Computed values

Compound, Space group, Method, Result
HgIn2PbI3Cl, Cm, HSE, calculated electronic band gap 1.47 eV
SrCa4MgO6, C2/m, rigid-ion Morse (force field), atomic volume 13.5 A^3/atom